{"formula": "non-crystalline In-Ga oxide of metal composition In:Ga = 1:5", "case": "O atom (bonded to 3 Ga; 3.94 Å from the defect) at interstitial H (charge +1; as a hydroxyl; nearest metals Ga at 2.3 Å, Ga at 2.4 Å, Ga at 2.5 Å, In at 3.1 Å and In at 3.2 Å)", "xc": "HSE06 on r²SCAN geometries", "remark": "such values missed their lab check; a learned potential made the glass", "C_Q(¹⁷O) [MHz]": 5.12}
{"formula": "amorphous InGaZnO4 with a low mass density of 5.53 g cm⁻³", "case": "O atom (bonded to 2 In, 1 Ga and 1 Zn; 3.93 Å from the defect) at an O vacancy holding one H (charge -1; as H on metal; the missing O was bonded to 2 In and 1 Zn; nearest metals Zn at 1.7 Å, In at 1.7 Å, In at 2.3 Å, Zn at 3.2 Å and In at 3.3 Å)", "xc": "r²SCAN", "remark": "such values missed their lab check; a learned potential made the glass; metals trap two of the electrons, and in HSE06 such forms are almost never as stable as charge +1", "C_Q(¹⁷O) [MHz]": 1.42, "electric field gradient asymmetry parameter": 0.43}
{"formula": "In-Ga-Zn oxide (amorphous, 1:3:6 metal atomic ratio)", "case": "O atom (bonded to 1 In, 1 Ga and 1 Zn; 3.08 Å from the defect) at an O vacancy holding one H (charge +1; as H on metal; the missing O was bonded to 1 In, 1 Ga and 2 Zn; nearest metals Ga at 1.9 Å, Zn at 2.0 Å, Zn at 2.4 Å, In at 2.8 Å and Zn at 3.6 Å)", "xc": "HSE06 on r²SCAN geometries", "remark": "such values missed their lab check; a learned potential made the glass", "C_Q(¹⁷O) [MHz]": 4.61}
{"formula": "In-Ga-Zn oxide (amorphous, 5:1:3 metal atomic ratio)", "case": "O atom (bonded to 3 In and 1 Zn at 2.06 to 2.34 Å), quenched, defect-free, sample ID 3", "xc": "r²SCAN with semicore states", "remark": "such values missed their lab check; a learned potential made the glass", "C_Q(¹⁷O) [MHz]": 3.46}
{"formula": "In-Ga-Zn oxide (amorphous, 2:2:1 metal atomic ratio)", "case": "O atom (bonded to 1 In, 1 Ga and 1 Zn; 3.72 Å from the defect) at interstitial H (charge -1; as a hydroxyl; nearest metals Zn at 2.6 Å, In at 2.7 Å, In at 2.8 Å, In at 3.0 Å and Ga at 3.2 Å)", "xc": "r²SCAN", "remark": "such values missed their lab check; a learned potential made the glass; metals trap two of the electrons, and in HSE06 such forms are almost never as stable as charge +1; includes a lasting rearrangement of the glass; the sign means little, as η is near 1", "C_Q(¹⁷O) [MHz]": 5.29, "electric field gradient asymmetry parameter": 0.90}
{"formula": "In-Ga-Zn oxide (amorphous, 2:1:1 metal atomic ratio)", "case": "O atom (bonded to 3 In and 1 Zn; to 2 In and 1 Zn without the defect; 2.78 Å from the defect) at interstitial H (charge -1; as H on metal; nearest metals Zn at 1.7 Å, In at 1.9 Å, In at 2.6 Å, Zn at 2.7 Å and In at 3.0 Å)", "xc": "HSE06 on r²SCAN geometries", "remark": "such values missed their lab check; a learned potential made the glass; usually not the lowest form at this charge", "C_Q(¹⁷O) [MHz]": 3.62}
{"formula": "non-crystalline In-Ga oxide of metal composition In:Ga = 3:1", "case": "O atom (bonded to 1 In and 2 Ga; 3.98 Å from the defect) at an O vacancy (charge +2; the missing O was bonded to 4 In and 1 Ga; nearest metals Ga at 2.2 Å, In at 2.2 Å, In at 2.4 Å, In at 2.5 Å and In at 2.6 Å)", "xc": "r²SCAN", "remark": "such values missed their lab check; a learned potential made the glass; includes a lasting rearrangement of the glass", "C_Q(¹⁷O) [MHz]": 6.15, "electric field gradient asymmetry parameter": 0.24}
{"formula": "amorphous In2O3", "case": "O atom (bonded to 4 In at 2.10 to 2.61 Å), defect-free, quenched sample 4", "xc": "LAK on r²SCAN geometries", "remark": "such values missed their lab check; a learned potential made the glass", "C_Q(¹⁷O) [MHz]": -3.28}
{"formula": "amorphous Ga-Zn oxide (Ga:Zn = 1:5)", "case": "O atom (bonded to 1 Ga and 3 Zn; 2.81 Å from the defect) at interstitial H (charge -1; as H on metal; nearest metals Zn at 1.6 Å, Zn at 1.8 Å, Zn at 2.6 Å, Ga at 2.9 Å and Zn at 3.2 Å)", "xc": "LAK on r²SCAN geometries", "remark": "such values missed their lab check; a learned potential made the glass; usually not the lowest form at this charge", "C_Q(¹⁷O) [MHz]": -3.20}
{"formula": "amorphous In-Ga-Zn oxide (In:Ga:Zn = 2:1:3)", "case": "O atom (bonded to 1 In, 1 Ga and 2 Zn at 1.90 to 2.19 Å), defect-free, quenched sample 1", "xc": "r²SCAN with semicore states", "remark": "such values missed their lab check; a learned potential made the glass", "C_Q(¹⁷O) [MHz]": -1.37}
{"formula": "In-Ga-Zn oxide (amorphous, 1:2:1 metal atomic ratio)", "case": "O atom (bonded to 1 In, 1 Ga and 1 Zn at 1.86 to 2.15 Å), quenched, defect-free, sample ID 1", "xc": "HSE06 on r²SCAN geometries", "remark": "such values missed their lab check; a learned potential made the glass", "C_Q(¹⁷O) [MHz]": 5.94}
{"formula": "In-Ga-Zn oxide (amorphous, 10:1:1 metal atomic ratio)", "case": "O atom (bonded to 3 In and 1 Ga at 1.86 to 2.37 Å), quenched, defect-free, sample ID 3", "xc": "HSE06 on r²SCAN geometries", "remark": "such values missed their lab check; a learned potential made the glass", "C_Q(¹⁷O) [MHz]": -3.06}
{"formula": "In-Ga-Zn oxide (amorphous, 1:1:2 metal atomic ratio)", "case": "O atom (bonded to 1 In, 1 Ga and 1 Zn at 1.80 to 2.14 Å), quenched, defect-free, sample ID 4", "xc": "LAK on r²SCAN geometries", "remark": "such values missed their lab check; a learned potential made the glass", "C_Q(¹⁷O) [MHz]": 5.25}
{"formula": "In-Ga-Zn oxide (amorphous, 4:2:3 metal atomic ratio)", "case": "O atom (bonded to 4 In at 2.14 to 2.28 Å), quenched, defect-free, sample ID 4", "xc": "r²SCAN with semicore states", "remark": "such values missed their lab check; a learned potential made the glass", "C_Q(¹⁷O) [MHz]": 2.17}
{"formula": "non-crystalline In-Zn oxide of metal composition In:Zn = 5:1", "case": "O atom (bonded to 3 In; 2.94 Å from the defect) at interstitial H (charge -1; as a hydroxyl; nearest metals In at 2.5 Å, In at 2.6 Å, In at 2.6 Å, In at 2.7 Å and In at 3.0 Å)", "xc": "LAK on r²SCAN geometries", "remark": "such values missed their lab check; a learned potential made the glass; it may ionize in a larger cell; metals trap two of the electrons, and in HSE06 such forms are almost never as stable as charge +1; includes a lasting rearrangement of the glass", "C_Q(¹⁷O) [MHz]": 4.60}
{"formula": "In-Ga-Zn oxide (amorphous, 3:1:1 metal atomic ratio)", "case": "O atom (bonded to 2 In, 1 Ga and 1 Zn at 1.95 to 2.35 Å), quenched, defect-free, sample ID 2", "xc": "LAK on r²SCAN geometries", "remark": "such values missed their lab check; a learned potential made the glass; the sign means little, as η is near 1", "C_Q(¹⁷O) [MHz]": -1.92}
{"formula": "In-Ga-Zn oxide (amorphous, 2:1:2 metal atomic ratio)", "case": "O atom (bonded to 2 In, 1 Ga and 1 Zn at 1.93 to 2.25 Å), quenched, defect-free, sample ID 1", "xc": "HSE06 on r²SCAN geometries", "remark": "such values missed their lab check; a learned potential made the glass", "C_Q(¹⁷O) [MHz]": -1.33}
{"formula": "amorphous In-Ga-Zn oxide (In:Ga:Zn = 1:3:2)", "case": "O atom (bonded to 1 In, 1 Ga and 2 Zn; 2.92 Å from the defect) at interstitial H (charge -1; as H on metal; nearest metals Zn at 1.7 Å, In at 1.8 Å, Ga at 2.8 Å, In at 3.2 Å and Zn at 3.2 Å)", "xc": "r²SCAN", "remark": "such values missed their lab check; a learned potential made the glass; the structure isn't a minimum in HSE06; usually not the lowest form at this charge", "C_Q(¹⁷O) [MHz]": -3.54, "electric field gradient asymmetry parameter": 0.61}
{"formula": "non-crystalline In-Zn oxide of metal composition In:Zn = 1:2", "case": "O atom (bonded to 2 In and 2 Zn; 3.73 Å from the defect) at an O vacancy holding one H (charge -1; as H on metal; the missing O was bonded to 4 In; nearest metals In at 1.9 Å, In at 2.2 Å, In at 2.3 Å, In at 2.7 Å and Zn at 2.9 Å)", "xc": "r²SCAN", "remark": "such values missed their lab check; a learned potential made the glass; it may ionize in a larger cell; metals trap two of the electrons, and in HSE06 such forms are almost never as stable as charge +1", "C_Q(¹⁷O) [MHz]": 1.96, "electric field gradient asymmetry parameter": 0.41}
{"formula": "amorphous In-Ga-Zn oxide (In:Ga:Zn = 3:1:2)", "case": "O atom (bonded to 3 In and 1 Zn; to 2 In and 1 Zn without the defect; 2.93 Å from the defect) at interstitial H (charge -1; as H on metal; nearest metals Ga at 1.6 Å, Zn at 2.1 Å, In at 3.1 Å, Zn at 3.2 Å and In at 3.3 Å)", "xc": "HSE06 on r²SCAN geometries", "remark": "such values missed their lab check; a learned potential made the glass; usually not the lowest form at this charge; includes a lasting rearrangement of the glass", "C_Q(¹⁷O) [MHz]": -2.86}